Calculated properties

* hexagonal lanthanum bromide(0001) surface (P6$_{3}$/m), 15.6 Å thick film: HSE06 hybrid DFT mean nearest-neighbour distance 3.023 Å, distance between the top and bottom atomic planes of the slab 14.00 Å, min. internuclear distance 2.930 Å
* tetragonal Y$_{2}$ScRh$_{3}$(110) surface (P4/mmm), 9.3 Å thick film: MS1 work function 3.62 eV
* rhombohedral CsLaSTe(11$\bar{2}$0) surface (R3m), 4.5 Å thick film: HSE06 hybrid DFT ionization energy 5.15 eV
* tetragonal MgHfZrAg(110) surface (P4mm), 11.1 Å thick film: r2SCAN+SOC (remark: doubtful: it includes the strain energy of another functional's geometry) specific surface energy 1.63 J/m2
* hexagonal ScCoGe (P$\bar{6}$2m): OFR2 (remark: doubtful: it includes the strain energy of another functional's geometry) formation energy from the elements -0.69 eV per atom
* rhombohedral Ti$_{2}$Co$_{3}$Al$_{2}$ (R3m): PET-OMat-S (machine-learned potential) formation energy from the elements -0.15 eV per atom
* tetragonal ZrAuAl$_{2}$ (P4/mmm), neutral Al-on-Au antisite defect, 32 atoms per supercell: rMS-RPBEl N(E) within ~0.4 eV of E$_{F}$ 0.363 states/eV per atom
* hexagonal TiMoCN (P6$_{3}$mc): HSE06 hybrid DFT N(E) within ~0.4 eV of E$_{F}$ 0.235 states/eV per atom, spin polarization near E$_{F}$ -2.77 %, maximum atom-resolved spin moment 0.540 Bohr magnetons
* Zr2Ta3Si4 (P21/c): r2SCAN+SOC N(E) within ~0.4 eV of E$_{F}$ 0.329 states/eV per atom
* monoclinic NbVO$_{5}$(010) surface (P2$_{1}$/m), 5.5 Å thick film: HSE06 hybrid DFT calculated smallest direct gap 3.967 eV
* orthorhombic La$_{3}$ZnO (Imma), neutral vacant Zn site, 30-atom host supercell, chemical potentials taken from the elemental phases: HSE06 hybrid DFT (remark: doubtful: it includes the strain energy of another functional's geometry) defect formation energy 1.78 eV
* hexagonal Nb$_{2}$NiAl$_{3}$ (P6$_{3}$/mmc): SOGGA N(E) within ~0.4 eV of E$_{F}$ 0.504 states/eV per atom
* Mg2Rh5GaB2 (P4/mbm), Zn substituting for Ga, 1 in 4: DFT-LDA N(E) within ~0.4 eV of E$_{F}$ 0.309 states/eV per atom
* In3GaAl3P7 (Cm), neutral P vacancy (site 3 of 7), 42-atom cell: HSE06 hybrid DFT calculated energy separation between the highest filled and lowest empty states 0.000 eV
* rhombohedral Ti$_{2}$RhN(11$\bar{2}$0) surface (R$\bar{3}$m), 4.4 Å thick film: DFT (PBEsol) specific surface energy 2.58 J/m2
* trigonal ordered Cd$_{0.625}$Zn$_{0.375}$S (P3m1), neutral vacant Zn site (site 2 of 3), 48 atoms per supercell: DFT-LDA calculated widest DOS gap near the Fermi level E$_{F}$ 0.861 eV, calculated energy separation between the highest filled and lowest empty states 0.000 eV